First-principles data

Crystal; Symmetry; Case; measured; Functional; Remark; Work function [eV]
TaWSe4; #51; 2D sheet, 2 layers; -; r2SCAN+rVV10; -; 5.5
Ni3Cu4; #12; (100)-oriented surface, 4.1 Å film; -; BEEF-vdW; -; 4.8
YB2C; #55; (100)-oriented surface, 10.0 Å film; -; r2SCAN+D3(BJ); -; 3.0
TaMoTe4; -; substitutional bismuth impurity at the tellurium site (site 2 of 4) in a sheet, 1 in 24; -; HSE06; doubtful; 5.0
Sc4InBiN2; #187; (11-20)-oriented surface, 6.6 Å film; -; LDA; -; 3.6
Y3PtZn3Si2; #189; (10-10)-oriented surface, 11.7 Å film; -; r2SCAN; -; 3.0
Ga2AsSb; #4; (001)-oriented surface, 10.9 Å film; -; HISS+SOC; -; 4.0
hcp tin; -; (0001)-oriented surface, 5.3 Å film; Sn (I41/amd): work function = 4.38 eV (clean surface in vacuum); MS0; -; 4.1
Mg4In5Ga; -; (001) thin film, about 14 Å thick (on the ordered crystal's own axes), with Pb for the outermost In; -; HISS; -; 3.9
Ta4SnC2P; -; (11-20) film, about 8 Å thick (on the ordered crystal's own axes), with Si for the outermost Sn; -; r2SCAN; -; 4.2
HfMoO4; #65; (100)-oriented surface, 13.4 Å film; -; r2SCAN; -; 5.2
Li2MgIn; Fm-3m; (110) surface, 11.7 Å film; -; rMS-RPBEl; -; 3.7
HfZrSnS6; -; substitutional bismuth impurity at the tin site in a sheet, 1 in 4; -; r2SCAN+rVV10; -; 6.9
Ag2CuAl4; #44; (110)-oriented surface, 11.3 Å film; -; LDA; -; 4.3
RhNi3Al4; #123; (110)-oriented surface, 8.2 Å film; -; PBEsol; -; 4.8
Au4Al; I4/m; (100) surface, 10.8 Å film; -; SCAN+rVV10; -; 5.1